HSE06 hybrid DFT predicts that YGeNO2 (space group I212121, #24) has a theoretical minimum direct energy gap of 2.513 eV.